Calculated properties

C9H11BrN2O3 [P-1] | r2SCAN+rVV10 | electron occupation of the 2p subshell per carbon atom: 2.6 | normalized first moment of the occupied C 2p projected density of states about the VBM: -5.52 eV | electron occupation of the 1s subshell per hydrogen atom: 0.6 | normalized first moment of the occupied H 1s projected density of states about the VBM: -6.10 eV | electron occupation of the 2p subshell per oxygen atom: 4.6 | normalized first moment of the occupied O 2p projected density of states about the VBM: -4.17 eV
Ho2 Mo3 Si4 [P21/c] | DFT-r2SCAN | electron occupation of the 5d subshell per holmium atom: 2.4 | EF-referenced center of mass of the occupied Ho 5d partial DOS: -3.05 eV | electron occupation of the 4d subshell per molybdenum atom: 5.4 | EF-referenced center of mass of the occupied Mo 4d partial DOS: -2.63 eV | electron occupation of the 3p subshell per silicon atom: 2.7 | EF-referenced center of mass of the occupied Si 3p partial DOS: -3.62 eV
F6 Mg1 Pa1 [I4/m] | DFT-r2SCAN | energy above the convex hull: 32 meV atom⁻¹ | cohesive energy per atom: 5.66 eV atom⁻¹ | crystal density: 4.29 g cm⁻³ | formation energy with SOC: -3.992 eV atom⁻¹
Sm1 Zn12 [I4/mmm] | DFT-r2SCAN | average interband ε₂ between 800 and 2500 nm: 41
Ba3Sn4Ge2 [C2/m] | DFT-r2SCAN | bulk modulus K: 40 GPa
Cd3ZnBr8 [R-3m] | r2SCAN+rVV10 shifted to the HSE06 gap | n∞: 2.00 | high-frequency relative permittivity: 4.00 | index of refraction at 589 nm: 2.05 | double refraction at long wavelengths: 0.039 | birefringence (λ = 589 nm): 0.043 | Abbe value: 27
Ca5Pd2Ga [I4/mcm] | DFT-r2SCAN (remark: metallic, and in good metals electrons carry most of the heat) | Pugh's ratio B/G: 1.95 | longitudinal wave speed cL: 4.20 km s⁻¹ | transverse sound velocity: 2.32 km s⁻¹ | average sound velocity: 2.58 km s⁻¹ | Debye temperature: 256 K | κph,min: 0.54 W/(m K)
Co1 Cs1 O8 Se2 [P-1] | DFT-HSE06 | largest sphere-integrated Co moment magnitude: 3.15 Bohr magnetons | largest sphere-integrated O moment magnitude: 0.10 Bohr magnetons
Mn1 Ti3 [Immm] | DFT-r2SCAN | abs. cross section per particle volume (small sphere in water, 400–700 nm): 9.0 μm²/μm³ | abs. cross section per particle volume (small sphere in water, 700–1350 nm): 4.1 μm²/μm³
Ag1 Eu1 P1 [P63/mmc] | DFT-r2SCAN | solar absorptance at zero transmittance: 64 % | fraction of daylight transmitted by a 10-nm-thick film: 34 % | spectral width of the hyperbolic regime: 0.00 eV | average interband ε₂ between 800 and 2500 nm: 7.8
Ga4 La5 [C2/m] | DFT-r2SCAN | elastic stiffness constant C44: 39.9 GPa | elastic stiffness constant C55: 16.5 GPa | elastic stiffness constant C66: 31.0 GPa | elastic stiffness constant C15: -17.7 GPa | elastic stiffness constant C25: -0.1 GPa | elastic stiffness constant C35: -17.0 GPa
Co1 Hf1 Mn1 Ti1 [F-43m] | DFT-r2SCAN | imaginary part of the interband dielectric function at 3 eV: 24 | imaginary part of the interband dielectric function at 5 eV: 14
K4 O12 Pa3 Sn1 [Im-3m] | DFT-HSE06 | calculated bandgap: 0.00 eV
Ag1 Au2 [P-3m1] | DFT-r2SCAN | shortest Au–Au distance: 2.80 Å | shortest Ag–Ag distance: 2.82 Å
Y3S4 [C2/m] | DFT-r2SCAN | maximum ρλ over the transport axes: 41.9 ×10⁻¹⁶ Ω m²
In1 Rh2 Zn1 [P4/mmm] | DFT-r2SCAN | formation energy per atom: -0.49 eV atom⁻¹
Ga3 Mg2 Pt1 [P63/mmc] | DFT-r2SCAN | imaginary part of the interband dielectric function at 0.5 eV: 46 | imaginary part of the interband dielectric function at 0.75 eV: 23 | imaginary part of the interband dielectric function at 1 eV: 18 | imaginary part of the interband dielectric function at 1.25 eV: 31 | imaginary part of the interband dielectric function at 1.5 eV: 40 | imaginary part of the interband dielectric function at 2 eV: 38
Ga1 In4 Sr2 Zn3 [P-4m2] | DFT-r2SCAN | mean net atomic charge of Sr from Bader analysis: 1.38 e | mean net atomic charge of Zn from Bader analysis: -0.36 e | mean net atomic charge of In from Bader analysis: -0.34 e | mean net atomic charge of Ga from Bader analysis: -0.33 e
Fr2 I6 La1 Li1 [Fm-3m] | r2SCAN+rVV10 | calculated direct band gap: 3.52 eV | calculated E_gap with SO coupling: 3.28 eV | calculated SOC-corrected minimum direct gap: 3.28 eV
Al1 Sc1 Zn2 [Cmcm] | DFT-r2SCAN | partial DOS of Sc 3d states at EF per eV and Sc atom: 0.85 | partial DOS of Zn 3d states at EF per eV and Zn atom: 0.013 | partial DOS of Al 3p states at EF per eV and Al atom: 0.30
Al1 Mo2 Sc1 [P4mm] | DFT-r2SCAN | Re(ε) at 633 nm: 8.4 | imaginary part of the dielectric function at 633 nm: 33
SrCoIn4 [Pmma] | DFT-r2SCAN | mean net atomic charge of Sr from Bader analysis: 1.33 e | mean net atomic charge of Co from Bader analysis: -0.55 e | mean net atomic charge of In from Bader analysis: -0.20 e
Li1 Pa3 Rb3 S8 [R-3m] | r2SCAN+rVV10 | electron mass m* in the basal (ab) plane: 19 m_0 | effective mass of electrons along the crystallographic c axis: 38 m_0
Ag3 La2 Sc1 [P4/mmm] | DFT-r2SCAN | optical reflectivity R at 450 nm: 51 % | optical reflectivity R at 550 nm: 47 % | optical reflectivity R at 633 nm: 53 % | optical reflectivity R at 650 nm: 55 %
C2 Cs2 Eu1 O6 [R-3m] | DFT-r2SCAN | NN C–O separation: 1.29 Å | NN Eu–O separation: 2.48 Å | NN Cs–O separation: 3.07 Å
Ag4 Al2 Mg3 [C2/m] | DFT-r2SCAN | L*: 88 | a*: -1 | b*: -3 | chroma in the CIE L*a*b* colour space: 3
Cs1 H2 S2 Tl1 [I4/m] | r2SCAN+rVV10 | average volume of cesium atoms by Bader partitioning: 33.9 Å³ | average volume of thallium atoms by Bader partitioning: 32.5 Å³ | average volume of hydrogen atoms by Bader partitioning: 6.6 Å³ | average volume of sulfur atoms by Bader partitioning: 30.3 Å³
Cu3SbS4 [P-43m] | DFT-r2SCAN | principal EFG component Vzz at the Cu site: 2.81 ×10²¹ V/m² | η of the EFG at Cu: 0.00 | Cu quadrupolar coupling constant CQ (absolute value): 14.9 MHz | frequency of the uppermost Cu NQR line: 7.47 MHz | principal EFG component Vzz at the Sb site: 0.00 ×10²¹ V/m² | principal EFG component Vzz at the S site: 15.7 ×10²¹ V/m²
F7 O1 V2 [Cm] | r2SCAN+U+rVV10 | mean net atomic charge of V from Bader analysis: 2.41 e | mean net atomic charge of O from Bader analysis: -0.66 e | mean net atomic charge of F from Bader analysis: -0.59 e
Ag4SiTe5 [I4] | DFT-HSE06 | calculated E_gap with SO coupling: 0.00 eV
Co3 W1 [I4/mmm] | DFT-r2SCAN | formation energy per atom: 0.14 eV atom⁻¹
C6H16Br4N2Pb [P21/c] | r2SCAN+SOC | spin-orbit-induced spin splitting in the valence band: 0.00 meV | valence-band linear Rashba/Dresselhaus spin-splitting coefficient: 0.00 eV Å | conduction band spin-splitting energy: 0.00 meV | linear spin-splitting coefficient of the conduction band: 0.00 eV Å